DFT results

According to DFT-LDA, YGG (yttrium gallium garnet) has a high-frequency dielectric constant of 4.15. As measured, Y3Ga5O12 (Ia-3d) has an electronic permittivity of 3.72 (garnet).